With BEEF-vdW, we obtain for CuPbGeAs<sub>3</sub> [#1] (remark: doubtful: it includes the strain energy of another functional's geometry) a mixing energy relative to CuGe<sub>2</sub>As<sub>3</sub> and CuPb<sub>2</sub>As<sub>3</sub> in the Cc structure of 7.064 meV atom⁻¹.